Computed values

formula  space group  theory  result
Ag2CdGeTe3S  Cm  hybrid DFT (HSE06)  calculated smallest valence-to-conduction band separation at the same k-point 0.77 eV
Ba2In2Se5  Pbca  hybrid DFT (HSE06)  calculated smallest valence-to-conduction band separation at the same k-point 2.36 eV; calculated electronic band gap Eg with SOC included 2.27 eV